compound  symmetry  case  method  remark  result
unsupported (001) nanosheet comprising 6 cationic layers of orthorhombic Pca21-Hf$_{0.5}$Zr$_{0.5}$O$_{2}$  -  polar axis c, Hf and Zr in alternate planes, 1×2 cell, with 2 × (OH⁻ added on the positive face and H⁺ added on the negative face), doped with 1 Ta for Hf and 1 N for O per 53 Å² cell, dopants in the outermost cation layer at the polarization's negative face  PBEsol on r2SCAN+rVV10 geometries  not checked against measurements  doping energy with monoclinic TaON as Ta reservoir and monoclinic HfO$_{2}$ as product phase -0.490 eV per Ta
wurtzite ZnO  P63mc  interstitial N, charge +1, 2 unpaired electrons, no free-carrier scattering, 1e20 defects/cm³  HSE06 (partly with r2SCAN force constants) + T-matrix and Boltzmann transport  the same calculation in r2SCAN missed its lab check on dopants that give free carriers; the defect's scattering is probably a little low; leaves out scattering by the defect's spin or reorientation; from a small supercell, whose images affect the defect strongly  average rate of phonon scattering by defects at 1.5 THz 1.4 ns⁻¹; average rate of phonon scattering by defects at 2 THz 7.6 ns⁻¹; average rate of phonon scattering by defects at 3 THz 64 ns⁻¹; average rate of phonon scattering by defects at 4 THz 58 ns⁻¹
intermediate (IM) on the aqueous-phase pathway for Sc–O bond breaking by HCl in the Sc(OH)$_{2}$(H$_{2}$O)-OSc(OH)$_{2}$(H$_{2}$O) cluster model of Sc$_{2}$O$_{3}$  -  3 further explicit waters, etchant at 1 mol/L, its parts already together, a path on which the metal first binds the new group; at this point: with the bond whole and a new group other than water on the metal  ωB97M-V/SMD//B3LYP-D4  -  WBI(Sc–Cl, new bond) 0.59
initially bare Ru(0001), after adsorbing 5.3 I per nm²  -  reaction I(g) → I(surface), 0.76 nm² cell  r2SCAN+rVV10  this method missed its lab check  avg. reaction energy, zero to current coverage -3.84 eV
AlEt3 adsorbed on fluorinated β-Ga2O3(010), with 2.9 terminal F and 8.7 bridging F per nm²  -  coverage 0.73 per nm², reacted: split into AlC2H5 (on F) and 2 × C2H5 (on Ga), 2 Al-C bonds opened  RPBE-D3//r2SCAN+rVV10  not checked against measurements; counts from the monomer, though the vapour can be largely dimers; the surface is metastable, as it has a lower form; other products may be lower  adsorption energy of the reacted state relative to the gas-phase molecule (negative if exothermic) -3.39 eV
O vacancy near the SiO$_{2}$/polar-GaN interfaces  -  3.0 Å into the amorphous SiO2 from interface 1, the Ga face, (0001), of GaN against SiO2, total charge +1, reaction: Si-H-Si → Si-Si + H on a nearby anion  r2SCAN  one path at one site in one model; the products have a lower arrangement; not checked against measurements  energy of the transition state relative to the final state 1.59 eV; reaction energy ΔE$_{r}$ (E$_{FS}$ − E$_{IS}$) 0.65 eV
In-Ga-O in the amorphous phase (In:Ga at. ratio 2:1)  -  O atom (of a hydroxyl; neighbours In at 2.19 Å (which has 6 O), In at 2.23 Å (6 O), In at 2.40 Å (5 O); H at 0.980 Å; 0.98 Å from the defect) at interstitial H (charge +1; as a hydroxyl; nearest metals In at 2.6 Å, In at 2.6 Å, In at 2.9 Å, In at 3.2 Å and Ga at 3.4 Å)  r2SCAN with a full core hole  such values missed their lab check; a learned potential made the glass  E$_{onset}$(with defect) − E$_{onset}$(without defect) for the same atom's O K-edge absorption 1.75 eV; ΔE$_{centroid}$ (O K-edge XAS, relative to the same atom without the defect) 0.50 eV
tetragonal NbAl$_{3}$  I4/mmm, no. 139  D022 structure, in tension along [100], other stresses relaxed  RPBE  past the first instability in r2SCAN  true stress at 14.6% elongation 20.6 GPa; true stress at 15% elongation 20.4 GPa; true stress at 15.6% elongation 20.1 GPa; true stress at 16.2% elongation 19.2 GPa; true stress at 17.5% elongation 2.04 GPa
shorted metal-ferroelectric-metal structure of Pca2_1 ZrO$_{2}$(111) with Ru(0001) as top and bottom electrodes  -  6 cation planes thick, hcp Ru strained to fit the film, abrupt single-domain model, polarization counted from cubic fluorite, with 1/2 H added for each outermost cation at its top interface  r2SCAN+rVV10  not checked against measurements; such voltages were far off in lab checks, mostly with the wrong sign  built-in voltage V$_{bi}$ (top minus bottom electron barrier, D = 0) -0.02 V
A-type La$_{2}$O$_{3}$  -  (H$_\text{i}$–Ge$_\text{La}$) defect complex, charge +2, C1 symmetry, further mode above the host's phonon bands: the 3rd highest of 4, largest on an O with 1 Ge, 1 H, 3 La and 7 O as neighbours  r2SCAN  -  ω$_{harm}$ 663 cm⁻¹
reactant complex of the gas-phase ligand exchange Cu(hfac)(vtms) + BH3 → CuH(vtms) + BH2OC(CF3)(CHC(CF3)(O))  -  singlet; hfac: hexafluoroacetylacetonate, vtms: vinyltrimethylsilane, SiC5H12  ωB97X-D3(BJ)  -  Cu–O distance (bond broken in the reaction) 2.10 Å; bond order (Mayer) of the Cu–O bond broken on going from reactants to products 0.61; B–H distance (bond broken in the reaction) 1.25 Å; bond order (Mayer) of the B–H bond broken on going from reactants to products 0.80; Cu–H separation for the bond created by the reaction 1.88 Å; MBO of the Cu–H bond that forms in the reaction 0.18
gas-phase reaction WCl$_{2}$F$_{4}$ + HCl → WCl$_{3}$F$_{3}$ + HF  -  -  PBE0-D3(BJ)//ωB97X-D3(BJ)  the same calculation in ωB97M-V missed its lab check on activation energies  enthalpy barrier at 298 K with respect to the free reactants on the singlet potential energy surface 93.7 kJ/mol
Ga-Zn-O in the amorphous phase (Ga:Zn at. ratio 5:1)  -  O atom (bonded to 2 Ga and 1 Zn at 1.81 to 1.93 Å), defect-free, quenched sample 8  r2SCAN  such values missed their lab check; a learned potential made the glass  ¹⁷O QCC (C_Q) 5.67 MHz; electric-field-gradient (EFG) asymmetry η 0.32
one adsorbed Al atom on an Rh(100) substrate  -  -  RPBE  the same calculation in r2SCAN+rVV10 missed its lab check on barriers  surface migration energy by the hopping mechanism, easiest direction 0.925 eV; E$_{a}$ for exchange with a surface atom 1.105 eV
gas-phase dissociative electron attachment e⁻ + Y(OH)(OEt)2 → Y(OEt)2 + OH⁻  -  -  PBE0-D3(BJ)//ωB97X-D3(BJ)  not checked against measurements  E$_{th}$ (thermochemical, 0 K) 3.46 eV
HfO$_{2}$/SiO$_{2}$/Si(001)  -  Si atom (bonded to 1 O at 1.65 Å and 3 Si at 2.37 to 2.49 Å; 1.3 Å from the defect's centre; 0.4 Å into the Si from the Si/SiO2 interface at the channel's upper face) at an O vacancy (charge 0; 0.1 Å into the amorphous SiO2 from the Si/SiO2 interface at the channel's upper face) in a stack  HSE06 ΔSCF  atoms' shifts narrowly missed their lab check; one small model of the interface; the frozen core made Si's shifts 12% too large in test molecules  Si 2p binding energy shift with respect to the same atom without the defect -0.60 eV